We ran r2SCAN ΔSCF on r2SCAN+rVV10 geometries on a surface Rh atom (bonded to 9 Rh, and to Al of the adsorbate; level with the adsorbate-free surface's top heavy atom) beside reacted AlCl3 (split into AlCl2 (on Rh) and Cl (on Rh)) on clean Rh(111) surface (adsorbed at a surface density of 1.01 × 10¹⁴ per cm²) (remark: its lab check passed, but had no case like this; other products may be lower) and found that its Fermi-referenced Rh 3d5/2 XPS binding energy calibrated to a single measured peak is 306.92 eV, its Rh 3d5/2 chemical shift referenced to the substrate's own Rh 3d5/2 line is -0.30 eV, its initial-state contribution to the Rh 3d5/2 core-level shift relative to the substrate peak is -0.49 eV and its relaxation contribution to the Rh 3d5/2 chemical shift with respect to the substrate peak is 0.19 eV.